{"formula": "triclinic La2W2O9", "case": "tungsten-site potassium (K_W) (5-fold site), 1/4 substitution", "xc": "HSE", "remark": "doubtful", "calculated width of the largest electronic gap close to EF [eV]": 2.180}
{"formula": "intermetallic Pt4PdNi5", "sg": "P4/mmm", "case": "(101) face, 10.6 Å thick layer", "xc": "GGA-PBEsol", "D(E) averaged from about 0.2 eV below to about 0.2 eV above EF [states/eV per atom]": 1.559, "degree of spin polarisation around EF [%]": -51.77, "highest spin magnetic moment among all atomic sites [μ_B]": 0.850}